{"formula": "Sn2Ge3SSe4", "sg": "Cm", "case": "-1% biaxial strain in the (001) plane", "xc": "r2SCAN meta-GGA", "lattice constant a [Å]": 12.58, "lattice constant b [Å]": 5.754, "lattice constant c [Å]": 9.011, "density [g/cm³]": 5.409, "mean distance to the nearest neighbour [Å]": 2.582, "shortest distance from Ge to its first shell of neighbours [Å]": 2.433}
{"formula": "SrHfO₃ (strontium hafnate)", "sg": "Cmcm", "xc": "r2SCAN meta-GGA", "lattice constant a [Å]": 8.114, "lattice constant b [Å]": 8.215, "lattice constant c [Å]": 8.155, "density [g/cm³]": 7.677, "mean distance to the nearest neighbour [Å]": 2.180, "shortest distance from Hf to another atom [Å]": 2.069, "measured": "SrHfO3 (orthorhombic perovskite, Pnma): density = 7.6 g/cm³"}
{"formula": "NaMnP₃O₉", "sg": "P6̄c2", "xc": "PBE+U", "lattice constant a [Å]": 6.608, "lattice constant c [Å]": 9.972}
{"formula": "CoNi3Si8", "sg": "Cmmm", "xc": "DFT (PBE)", "lattice constant a [Å]": 7.647, "lattice constant b [Å]": 10.79, "lattice constant c [Å]": 3.830, "density [g/cm³]": 4.830, "mean distance to the nearest neighbour [Å]": 2.323}
{"formula": "Y4Sb2Te3", "sg": "P-43m", "xc": "r2SCAN meta-GGA", "lattice constant a [Å]": 7.180, "density [g/cm³]": 4.405, "mean distance to the nearest neighbour [Å]": 3.021}
{"formula": "Rb₃CoNiO₄", "sg": "Cmcm", "xc": "PBE+U", "lattice constant a [Å]": 6.339, "lattice constant b [Å]": 9.636, "lattice constant c [Å]": 10.89}
{"formula": "Sc₂CuO₃S", "sg": "P6̄m2", "xc": "DFT (PBEsol)", "lattice constant a [Å]": 3.286, "lattice constant c [Å]": 10.70, "density [g/cm³]": 3.878, "mean distance to the nearest neighbour [Å]": 2.064}
{"formula": "MoTa₂VO₈", "sg": "Cm", "xc": "DFT (PBE)", "lattice constant a [Å]": 12.27, "lattice constant b [Å]": 4.011, "lattice constant c [Å]": 6.728, "density [g/cm³]": 6.661, "mean distance to the nearest neighbour [Å]": 1.927, "β of the conventional cell [°]": 106.5}